Calculated properties

With r2SCAN+rVV10, we obtain for NiSe₇Ta₂ [No. 12] a shortest Ni–Se distance of 2.39 Å, a shortest Ta–Se distance of 2.47 Å and a shortest Se–Se bond length of 2.57 Å.
With r2SCAN, we obtain for ScTi₂Zn₆ [No. 191] a shortest Zn–Zn bond length of 2.41 Å, a shortest Ti–Zn distance of 2.87 Å and a shortest Sc–Zn distance of 2.90 Å.
With r2SCAN, we obtain for GaMn₂Zn₅ [No. 55] a shortest Mn–Ga distance of 2.67 Å and a shortest Zn–Zn bond length of 2.67 Å.
With r2SCAN, we obtain for P₄Ru₆Zr [No. 187] a shortest Ru–P distance of 2.28 Å and a shortest Zr–P distance of 2.91 Å.
With r2SCAN, we obtain for O₆Se₂SrZn [No. 14] a shortest Se–O distance of 1.67 Å, a shortest Zn–O distance of 1.93 Å and a shortest Sr–O distance of 2.48 Å.
Calculations on MnPt₁₂Ti₃ [No. 123] with r2SCAN yield a shortest Ti–Pt distance of 2.69 Å, a shortest Pt–Pt bond length of 2.76 Å and a shortest Mn–Pt distance of 2.77 Å.
Calculations on Pd₇Sn [No. 225] with r2SCAN yield a shortest Pd–Pd bond length of 2.80 Å and a shortest Pd–Sn distance of 2.80 Å.
Calculations on KPaN2 [R-3m] with r2SCAN yield a shortest Pa–N distance of 2.32 Å and a shortest K–N distance of 3.00 Å.